Computed values

r2SCAN gives hexagonal Ta₄Ba₃O₁₂ in P-6m2, #187 a theoretical density of 7.63 g cm⁻³, a formation energy with respect to competing phases of 120 meV/atom and an E_coh of 6.90 eV atom⁻¹. r2SCAN+U predicts that monoclinic V₄BaO₉ in P2/c, #13 has a theoretical density of 4.79 g cm⁻³ and a formation energy with respect to competing phases of 7 meV/atom.